When an unsupported (111) nanosheet comprising 5 cationic layers of m-HfO2 (P21/c) (1×2 surface cell, no adsorbates) is calculated with r2SCAN+rVV10 (remark: not checked against measurements), the specific surface energy (mean of both faces) is 1.7 J/m^2, the ΔE_tot w.r.t. the bulk P21/c phase is 524.5 meV per cation and the magnitude of the vacuum potential step across the slab is 0.00 eV.